Calculations on NbCl<sub>5</sub>-adsorbed α-quartz SiO<sub>2</sub> (0001) surface, 9.7 geminal silanol groups/nm² (molecular adsorption, coverage 0.70 nm⁻²) with r²SCAN+rVV10 yield a min. d(Nb–O), adsorbate Nb to surface O of 2.32 Å, an O-H(surf)···Cl hydrogen bond length (shortest, H···Cl) of 2.19 Å and a largest-magnitude change in Nb-Cl bond length on adsorption (signed) of 0.072 Å.